Mg2Zn3STe4 in R3m, #160
functional: DFT (PBEsol)
direction-averaged hole mass mh (harmonic mean): 0.273 m_e

KNbO3 in Pm-3m, at 16 GPa
functional: DFT (r2SCAN)
remark: doubtful
direction-averaged hole mass mh (harmonic mean): 1.386 m_e

SO2 in Aea2, #41
functional: DFT-LDA
direction-averaged hole mass mh (harmonic mean): 1.436 m_e

Ga3AlSe2S2 in P3m1, +1.2% uniaxial strain along [1-100]
functional: rev-vdW-DF2
direction-averaged hole mass mh (harmonic mean): 0.355 m_e
energy relative to the unstrained structure: 0.865 meV/atom
applied uniaxial stress (σ > 0 for tension): 1.084 GPa